Ba$_{3}$P$_{2}$O$_{2}$Se$_{6}$ (space group P$\bar{3}$m1)
functional: HSE03
calculated band gap: 1.76 eV

Sr$_{5}$CaO$_{6}$ (space group C2/m)
functional: HSE06 hybrid DFT
calculated band gap: 4.81 eV

La$_{3}$NOS$_{2}$ (space group C2/m)
functional: HSE06 hybrid DFT
calculated band gap: 2.93 eV

Ruddlesden-Popper Ba$_{2}$ZrO$_{4}$, [100] axis strained uniaxially by +2%
functional: DD-RSH-CAM
calculated band gap: 5.74 eV

Mg$_{2}$Si$_{2}$PSbAs$_{2}$ (space group C2), under biaxial strain of +3% in the (001) plane, other dimensions fixed
functional: HSE06 hybrid DFT
calculated band gap: 1.55 eV

Ba2OTe (space group P4/nmm), +4.5% shear strain between [001] and [100]
functional: GLLB-SC
calculated band gap: 3.79 eV
expt.: unstrained Ba2OTe (P4/nmm): optical gap = 3.0 eV (approximate value)

monoclinic indium niobate
functional: r2SCAN+D3(BJ)-ATM
calculated band gap: 3.79 eV

Al$_{2}$PAs (space group Pmc2$_{1}$), external pressure of 2 GPa
functional: DD-RSH-CAM
calculated band gap: 2.44 eV

MgAg$_{2}$SiSe$_{4}$ (space group I$\bar{4}$2m), [001] axis strained uniaxially by +1.5%
functional: HSE06 hybrid DFT
calculated band gap: 1.75 eV

indium nitride (space group F$\bar{4}$3m), (001) biaxial strain, ε = -0.8%
functional: SCAN0
calculated band gap: 1.42 eV
expt.: unstrained InN (zincblende, F-43m): band gap = 0.61 eV (direct)

PbSn4SeTe4 (space group I4mm), +1% biaxial strain in the (100) plane
functional: HSE06 hybrid DFT
calculated band gap: 0.33 eV

InAl2BN4 (space group P-42m)
functional: vdW-DF-cx
calculated band gap: 2.22 eV

Mg$_{5}$S$_{3}$Se$_{2}$ (space group Cm)
functional: HSE06 hybrid DFT
calculated band gap: 3.86 eV

pseudocubic Si$_{3}$P$_{4}$ (space group P$\bar{4}$3m), (110) biaxial strain, ε = -0.75%
functional: PBE0-1/3
calculated band gap: 2.07 eV

Hf$_{2}$MoIn (space group Cmmm)
functional: HSE06 hybrid DFT
calculated band gap: 0.00 eV

K$_{2}$Sn$_{2}$TeSe$_{5}$ (space group P1)
functional: HSE06 hybrid DFT
calculated band gap: 1.86 eV

Li5BrI4 (space group I4/mmm)
functional: HSE06 hybrid DFT
calculated band gap: 5.25 eV

Cd$_{3}$Zn$_{3}$S$_{2}$Te$_{4}$ (space group P3m1)
functional: HSE06 hybrid DFT
calculated band gap: 0.91 eV

strontium dialuminate (space group C2/c)
functional: DFT (PBEsol)
calculated band gap: 3.81 eV
expt.: SrAl4O7 (C2/c): optical gap = 5.11 eV (powder, doped with 15% Dy3+, combustion synthesis, UV absorption)

Ba$_{2}$SrZr$_{3}$O$_{9}$ (space group P6$_{3}$/mmc)
functional: HSE06 hybrid DFT
calculated band gap: 4.70 eV

Cs$_{2}$Al$_{2}$P$_{2}$S (space group C2/m), (001) biaxial strain, ε = +2%
functional: HSE12s+SOC
calculated band gap: 2.54 eV

HfW$_{2}$C$_{2}$ (space group Immm)
functional: HSE12s+SOC
calculated band gap: 0.00 eV

In$_{2}$Ga$_{2}$PSbAs$_{2}$ (space group Pm)
functional: r2SCAN+SOC
remark: doubtful: the gap is so narrow that the bands may be crossed or inverted
calculated band gap: 0.11 eV

Hf2MoPt (space group Fm-3m)
functional: DFT-LDA
calculated band gap: 0.00 eV

BaSrCa2Li (space group P4/mmm), on the lattice of BaSrCa2Cu
functional: DFT (PBEsol)
calculated band gap: 0.00 eV

Pd$_{7}$Ga (space group Fm$\bar{3}$m)
functional: HSE06 hybrid DFT
calculated band gap: 0.00 eV

BaTaO$_{3}$ (space group Pm$\bar{3}$m)
functional: SCAN
calculated band gap: 0.00 eV

Co$_{3}$Si (space group P6$_{3}$/mmc)
functional: rVV10
calculated band gap: 0.00 eV
expt.: Co3Si (phase not stated): band gap = 0 eV (metallic, no gap)

K$_{3}$TeF (space group Pm$\bar{3}$m)
functional: HSE06 hybrid DFT
calculated band gap: 3.37 eV

silver aluminium sulfide (space group P$\bar{4}$m2)
functional: HSE06 hybrid DFT
calculated band gap: 2.69 eV
expt.: AgAlS2 (chalcopyrite, I-42d): band gap = 3.13 eV

AgCuMgSnTe$_{4}$ (space group I$\bar{4}$), [001] axis strained uniaxially by -2%
functional: HSE06 hybrid DFT
calculated band gap: 0.91 eV

LuScCCl$_{2}$ (space group P2/m)
functional: HSEsol+SOC
calculated band gap: 1.45 eV